Simulation summary

Q: What does DFT (r2SCAN) give for Mg/Ti co-substituted wurtzite AlN with cation-site fractions of 16.7% Mg and 16.7% Ti ((0001) layer biaxially strained by -1%, one Al32Mg8Ti8N48 quasirandom cell, no configurational averaging) (remark: not checked against measurements)?
A: The c-axis longitudinal acoustic velocity with piezoelectric stiffening is 9.68 km/s.

Q: What does r2SCAN on r2SCAN+rVV10 geometries give for a surface Cu atom (bonded to 9 Cu, and to Cl and Si of the adsorbate; 0.1 Å above the adsorbate-free surface's top heavy atom) beside reacted SiMe2Cl2 (split into C2H6ClSi (on Cu) and Cl (on Cu)) on adsorbate-free Cu(111) (areal coverage of 1.14 per square nanometer) (remark: other products may be lower)?
A: The ground-state Bader charge of Cu is 0.10 e and the Bader atomic charge q(Cu) in the core-hole final state, hole charge counted is 0.61 e.

Task: estimate the HSE06 on r2SCAN+rVV10 geometries result for layered hexagonal Al0.67Sc0.33N (layers constrained to be planar) doped with 18.8% Ca on the cation sublattice and charge-compensated by 6.25% vacancies on the N sublattice (zero pressure, one Al23Sc16Ca9N45 SQS) (remark: this method missed its lab check).
Answer: calculated band gap (counting any defect levels) 1.4 eV

Task: estimate the LAK + Boltzmann transport with a constant mean free path result for Rb2Au3 [Immm] (r2SCAN structure, axes a < b < c) (remark: the same calculation in r2SCAN missed its lab check; so anisotropic that a polycrystal's value can lie far from the mean).
Answer: low-field ordinary Hall constant at 295 K for a field applied along the a direction (positive if hole-like) -6.81 ×10⁻¹⁰ m³/C, normal Hall coefficient at 295 K (low field along b, negative for n-type conduction) -7.17 ×10⁻¹⁰ m³/C, weak-field ordinary Hall constant at 295 K for a c-axis field (positive if hole-like) 1.01 ×10⁻¹⁰ m³/C and direction-averaged ordinary low-field Hall coefficient RH at 295 K (negative for electrons) -4.33 ×10⁻¹⁰ m³/C

Q: What does DFT (r2SCAN) give for an O atom (bonded to 2 In and 1 Ga; 2.94 Å from the defect) at an O vacancy (charge +2; the missing O was bonded to 1 In and 2 Ga; nearest metals Ga at 2.3 Å, In at 2.5 Å, Ga at 2.6 Å, In at 3.1 Å and In at 3.6 Å) in amorphous multicomponent oxide with In, Ga and Zn cations in a mole ratio of 2:1:1 (remark: such values missed their lab check; a learned potential made the glass)?
A: The ¹⁷O C_Q is 3.53 MHz and the EFG asymmetry parameter η is 0.43.

Task: estimate the LAK on r2SCAN geometries result for an O atom (bonded to 4 In at 2.10 to 2.45 Å) in amorphous oxide of In and Ga in the atomic ratio 3:1 (no defects, quench #4) (remark: such values missed their lab check; a learned potential made the glass).
Answer: ¹⁷O C_Q 4.25 MHz

Task: estimate the LAK result for TiAs2 [Pnnm] (r2SCAN structure, axes c < a < b).
Answer: specific Sharvin conductance, (111) plane 0.122 ×10¹⁵ S/m²

Q: What does CCSD(T)//ωB97X-D3(BJ) give for the dissociation of NiHI into NiI and H in the gas phase (remark: not checked against measurements)?
A: The 0 K bond dissociation energy is 2.15 eV.

Q: What does RPBE give for diffusion of the Si vacancy along the coherent interface of C54 TiSi2(001) with O-terminated α-quartz SiO2(0001) (1:1 surface cell match, 0.1° rotation, SiO2 strained by -2.9% and -3.4%, a < b < c setting) (remark: the same calculation in r2SCAN missed its lab check; an idealized interface)?
A: The migration energy along [110] is 1.44 eV, the in-plane diffusion barrier ⊥ [110] is 1.28 eV, the minimum migration barrier over directions, relative to the bulk value is 0.87 eV and the migration barrier in the easiest direction minus the bulk's, plus the segregation energy is -1.56 eV.

Task: estimate the HISS result for a Ga dangling bond (backed by three N) with added F near the interface of SiO2 on the polar faces of GaN (distance from interface 1 0.6 Å, within GaN, (0001) Ga-face in contact with SiO2) (remark: one site in one model; shallow levels aren't counted; a lower structure may be missing).
Answer: defect charge q stable over the whole GaN bandgap 0.00 e

Task: estimate the DFT (PBEsol) result for perovskite-phase SrTiO3 ((001) epitaxial film at a biaxial misfit strain of -2%, I4cm phase) (remark: not checked against measurements).
Answer: strain energy with respect to the stress-free structure 31.7 meV per formula unit and mean in-plane stress (positive for tension) -5.1 GPa

Task: estimate the HSE06 ΔSCF on r2SCAN+rVV10 geometries result for a C atom (in C6H20Hf2N3O3; bonded to 3 H and N; one of 6 alike) of the adsorbed product of the step Hf-O-H* + Hf(NMe2)4 → Hf-O-Hf(NMe2)3* + HNMe2 (earlier: HfCl4 binds at O-H and loses Cl as HCl, then H2O replaces the grafted group's Cl with OH, releasing HCl (three times)) on silanol-terminated SiO2 (α-cristobalite, (101) face) with 4.9 single ≡Si–OH sites per nm² (areal coverage of 0.61 per square nanometer) (remark: its lab check passed, but had no case like this; the product may have lower forms).
Answer: C 1s BE (vs. E_vac of the adsorbate-free surface, one-point calibration to experiment) 290.76 eV

Task: estimate the HSE06 on r2SCAN+rVV10 geometries result for a free-standing (011) film of 8 cation layers cut from monoclinic (P21/c) Hf0.5Zr0.5O2 (Hf and Zr in alternate planes, with 3 × (O replaced by NH) on each face per 38 Å² cell) (remark: not checked against measurements; sensitive to the arrangement of H; the k-mesh can miss a band edge).
Answer: electron affinity from the bulk band edge for the surface with the higher vacuum level 0.89 eV and electron affinity χ of the lower-E_vac face, referenced to the bulk conduction band minimum 0.86 eV

Q: What does DFT (r2SCAN) give for the 11 O atoms (those within 4 Å of the defect) at interstitial H (charge -1; as H on metal; nearest metals In at 1.9 Å, Zn at 2.0 Å, In at 2.0 Å, Ga at 3.2 Å and In at 3.5 Å) in amorphous multicomponent oxide with In, Ga and Zn cations in a mole ratio of 4:1:1 (remark: not checked against measurements; a learned potential made the glass; usually not the lowest form at this charge; without the cell's charged background, about 0.2 eV higher per unit of positive charge)?
A: The average defect-induced change in the initial-state O 1s binding energy of the same atoms is -0.09 eV.

Task: estimate the scalar-relativistic LDA result for a pair of neutral Ne and Sc atoms in vacuum (lowest state found, E(AB) − E(A) − E(B)) (remark: not checked against measurements).
Answer: energy relative to the separated atoms at R = 2.6 Å 0.045 eV, energy relative to the separated atoms at R = 2.8 Å 0.013 eV, energy relative to the separated atoms at R = 3 Å -0.008 eV and energy relative to the separated atoms at R = 3.25 Å -0.023 eV

Q: What does ωB97M-V//ωB97X-D3(BJ) give for the gas-phase dissociative ionization e⁻ + BH2(SMe) → BH2⁺ + SMe + 2 e⁻ (remark: not checked against measurements)?
A: The reaction threshold energy from thermochemistry at 0 K is 12.97 eV.

Task: estimate the B3LYP-D4/C-PCM with no outer waters result for aqueous [Cu(NH3)2(OH)(H2O)2]⁺ (square pyramidal, doublet).
Answer: shortest bond length from Cu to ammonia 2.028 Å, longest bond length from Cu to ammonia 2.045 Å, r(Cu-OH) 1.908 Å, min. Cu–water bond length 2.123 Å and longest Cu–water bond distance 2.403 Å

Q: What does r2SCAN + a Boltzmann size-effect model give for HfMo2 [Fd-3m] ((111) top surface, current in that plane and perpendicular to [10-1], single crystal with fully diffuse surfaces) (remark: not checked against measurements; its bulk resistivity comes from a calculation that missed its lab check)?
A: The ρ(295 K) of a square wire, w = h = 5 nm is 36.1 uOhm cm, the ρ(295 K) of a square wire, w = h = 10 nm is 23.8 uOhm cm and the ρ(295 K) of a square wire, w = h = 20 nm is 17.6 uOhm cm.

Task: estimate the ωB97M-V//ωB97X-D3(BJ) result for dissociative electron attachment to gas-phase SnOI2 yielding I⁻ and SnOI (remark: not checked against measurements).
Answer: reaction threshold energy from thermochemistry at 0 K -1.29 eV

Q: What does ωB97M-V//ωB97X-D3(BJ) give for gaseous AsH(CF3) (name: hydrido(trifluoromethyl)arsenic)?
A: The cation relaxation energy (E_rearranged − E_neutral geometry) is -1.03 eV and the E(anion//anion) − E(anion//neutral) is -0.12 eV.

Task: estimate the LAK on r2SCAN geometries result for heavily doped Ge (Fd-3m) with B substituting for 0.781% of the host atoms (3.4×10²⁰ cm⁻³) (neutral dopants arranged periodically, fixed undoped r2SCAN cell, without spin-orbit interaction, Ec evaluated at L) (remark: the same calculation in HSE06 missed its lab check).
Answer: ΔEBM (pristine host, rigid-band model, equal hole density) 0.406 eV, optical m* (undoped host, RBA, same hole density p) 0.279 mₑ and ħω_p (unscreened, undoped host in the RBA, equal hole density) 1.30 eV

Q: What does r2SCAN ΔSCF give for a Zn atom (neighbours O at 1.90, 1.91 and 1.93 Å; nearest metal Zn at 3.09 Å; 2.34 Å from the defect) at an O vacancy (charge +2; the missing O was bonded to 4 Zn; nearest metals Zn at 1.9 Å, Zn at 2.3 Å, Zn at 2.3 Å, Zn at 2.6 Å and Zn at 3.1 Å) in amorphous In-Zn oxide (In:Zn = 1:5) (remark: not checked against measurements; a learned potential made the glass; without the cell's charged background, about 0.2 eV higher per unit of positive charge)?
A: The Zn 2p chemical shift in binding energy, referenced to the average of all Zn sites in the defect-free film is 0.60 eV.

Q: What does r2SCAN+rVV10 give for one Ru atom on free-standing monolayer 1H-MoS2 with two neighbouring S vacancies in the upper face (where it lands from above)?
A: The QTAIM charge of Ru is 0.12 e, the site-projected moment of Ru (Hirshfeld scheme) is 1.83 μB, the total magnetic moment is 2 μB, the nearest-neighbor Ru–Mo distance is 2.48 Å and the nearest-neighbor Ru–S distance is 2.59 Å.

Task: estimate the HSE06 on r2SCAN geometries result for an In atom (bonded to 5 O; to 6 O without the defect; 3.29 Å from the defect) at interstitial H (charge -1; as a hydroxyl; nearest metals Ga at 2.4 Å, Zn at 2.4 Å, Ga at 2.6 Å, In at 2.8 Å and Zn at 2.9 Å) in amorphous multicomponent oxide with In, Ga and Zn cations in a mole ratio of 2:2:1 (remark: such values missed their lab check, which had only other elements; a learned potential made the glass; it may ionize in a larger cell; metals trap two of the electrons, and in HSE06 such forms are almost never as stable as charge +1).
Answer: ¹¹⁵In quadrupole coupling C_Q (eQV_zz/h) 289 MHz